First-principles data

compound; symmetry; system; method; remark; result
TiMo2Se6; P3m1; +5.4% shear strain between [1-100] and [11-20]; GFN1-xTB (tight binding); -; "mean density of states in a window of roughly ±0.2 eV centred on E_F 0.535 states/eV per atom; strain energy 6.630 meV/atom; τ 2.077 GPa"
ScLiAlSn; Pmmm; on the lattice of ScAgAlSn; revTPSS; -; "mean density of states in a window of roughly ±0.2 eV centred on E_F 0.318 states/eV per atom; average Fermi velocity 6.569 10⁵ m/s"
Cu1 O3 Rh1; C2/m; -; TASK; doubtful: the average over energy may be far from the value at the Fermi level itself, and can even change the other way; mean density of states in a window of roughly ±0.2 eV centred on E_F 0.736 states/eV per atom
Ag2 Hg1 Sb1 Te4; I-42m; -; WC; -; mean density of states in a window of roughly ±0.2 eV centred on E_F 0.437 states/eV per atom
Cu1 Nb2 Sb3; P-4m2; -; WC; -; mean density of states in a window of roughly ±0.2 eV centred on E_F 0.576 states/eV per atom
Co4 Ir2 Mo1 Nb1; Amm2; -; HSE06; -; "mean density of states in a window of roughly ±0.2 eV centred on E_F 0.305 states/eV per atom; spin polarization near the Fermi level 51.47 %; largest single-site spin moment (m_max) 2.246 μ_B"
Ge2 Y1; P6/mmm; keeping the YSi2 lattice; HSE06; -; "mean density of states in a window of roughly ±0.2 eV centred on E_F 0.462 states/eV per atom; average Fermi velocity 8.602 10⁵ m/s"
Al1 Mg6 Sn1; P4/mmm; (100)-plane biaxial strain: +0.5%; PBEsol; -; "mean density of states in a window of roughly ±0.2 eV centred on E_F 0.425 states/eV per atom; strain energy 0.348 meV/atom; half-trace of the in-plane stress tensor (compression negative) 0.459 GPa"
MnNi5Cu2; I4/mmm; -; BEEF-vdW; -; "mean density of states in a window of roughly ±0.2 eV centred on E_F 0.938 states/eV per atom; spin polarization near the Fermi level -20.46 %; largest single-site spin moment (m_max) 3.169 μ_B"
Co1 Ga3 Ge2 Sc3; P-62m; -0.75% uniaxial strain parallel to [1-100]; HSE06; -; "mean density of states in a window of roughly ±0.2 eV centred on E_F 0.205 states/eV per atom; strain energy 0.524 meV/atom; longitudinal stress in uniaxial tension (+) or compression (−) -1.300 GPa"
SnV2S5Te; P3m1; on the lattice of SnMo2S5Te; r2SCAN+D3(BJ); -; "mean density of states in a window of roughly ±0.2 eV centred on E_F 0.112 states/eV per atom; spin polarization near the Fermi level 76.04 %; largest single-site spin moment (m_max) 1.223 μ_B"
YNiCuZn; R3m; -; PBEsol; -; "mean density of states in a window of roughly ±0.2 eV centred on E_F 0.559 states/eV per atom; average Fermi velocity 5.186 10⁵ m/s"
Ag2 Al2 Ca1 Mg1; P-3m1; -; LDA; -; mean density of states in a window of roughly ±0.2 eV centred on E_F 0.419 states/eV per atom
In5 N2 Sb3; Imm2; at 1 gigapascals; v2-sregTM; -; mean density of states in a window of roughly ±0.2 eV centred on E_F 0.259 states/eV per atom
Cu1 In6 Ni2 Pd1; Pm; -; PBEsol; -; mean density of states in a window of roughly ±0.2 eV centred on E_F 0.258 states/eV per atom
CdCu; P4/mmm; -; GW (G0W0 from PBE); -; "mean density of states in a window of roughly ±0.2 eV centred on E_F 0.248 states/eV per atom; average Fermi velocity 14.16 10⁵ m/s"